[DD-r²SCANH with spin-orbit coupling] Cs3BiSe3 [P213]: minimum direct energy gap less the fundamental gap with the dielectric-dependent hybrid DD-r²SCANH = 0.00 eV
[DD-r²SCANH with spin-orbit coupling] CsTiWO4(AsO4) [No. 143]: minimum direct energy gap less the fundamental gap with the dielectric-dependent hybrid DD-r²SCANH = 0.00 eV